Computed values

compound, symmetry, functional, result, experimental value
NbW3O8, P1, DFT-r2SCAN, density 9.49 g/cm³; energy above competing phases 37 meV/atom; cohesive energy 6.67 eV/atom; states at Fermi level 0.25 per eV per atom, -
MgO, -, DFT-HSE06, energy of formation -2.80 eV/atom, formation enthalpy = -602 kJ/mol (298 K)
CsCuTe, Pnma, DFT-r2SCAN, net moment 0.00 μB/atom, -
Ba11Ta4V4O31, R-3m, an optimally tuned hybrid with spin-orbit coupling, theoretical band gap 5.15 eV, -